formula & symmetry & system & functional & remark & result \\
\hline
Pt & Fm$\bar{3}$m, cubic & free-standing 0.86 nm diameter [100] nanowire, periodic cell containing 15 atoms & GGA-PBEsol & this method missed its lab check on elements' work functions & electron work function 5.38 eV \\
dissociative attachment process e + SiH$_{2}$Br$_{2}$ → Br⁻ + SiH$_{2}$Br in the gas phase & - & - & CCSD(T)//ωB97X-D3(BJ) & not checked against measurements & thermodynamic energy threshold E$_{thr}$ at 0 K 0.64 eV \\
adsorbed Si(CH$_{3}$)$_{3}$(OC(CH$_{3}$)(CHC(CH$_{3}$)(O))) on molybdenum (110) & - & - & rev-vdW-DF2 & - & minimum adsorbate–surface C–Mo distance 2.21 Å; minimum adsorbate–surface O–Mo distance 2.11 Å; maximum C–C bond distance in the adsorbate 1.52 Å; length of the longest C-O bond within the adsorbed species 1.47 Å; d_O–Si of the adsorbed species 1.74 Å; length of the longest Si-C bond within the adsorbed species 1.87 Å \\
gas-phase ion-pair formation e⁻ + GaCl3(thf) → GaCl2(thf)⁺ + Cl⁻ + e⁻ & - & thf: tetrahydrofuran & PBE0-D3(BJ)//ωB97X-D3(BJ) & not checked against measurements & thermodynamic energy threshold E$_{thr}$ at 0 K 7.23 eV \\
interstitial nitrogen at the coincidence boundary between NiAl(110) and the Si-terminated (111) surface of 3C-SiC & - & one solute per 1.16 nm² of interface, lattice-matched at 10:14 surface cells with a 10.9° twist, mismatch strain of 1.4% and -0.6% taken up by SiC & GGA-PBEsol & the same calculation in r2SCAN missed its lab check; an idealized interface, with no sites tried inside the SiC & ΔW$_{sep}$ per solute atom (Rice-Wang), solute on the NiAl fracture surface, negative for embrittlement 0.87 eV \\
Ti(OEt)4 adsorbed on bare Cu(111) & - & coverage 0.67 × 10¹⁴ cm⁻², molecular state & rev-vdW-DF2 & the same calculation in r2SCAN+rVV10 missed its lab check; counts from the monomer, though the vapour can be largely dimers & ΔE$_{ads}$ (negative means binding) -1.15 eV \\
Pd2B & Pnnm & - & TASK & not checked against measurements & Sharvin conductance per unit area through the (111) plane 0.565 ×10¹⁵ S/m²; direction-averaged specific Sharvin conductance 0.634 ×10¹⁵ S/m² \\
gas-phase dissociative ionization e⁻ + NiF(acac) → NiF⁺ + acac + 2 e⁻ & - & acac: acetylacetonato & PBE0-D3(BJ)//ωB97X-D3(BJ) & not checked against measurements & thermodynamic energy threshold E$_{thr}$ at 0 K 13.46 eV \\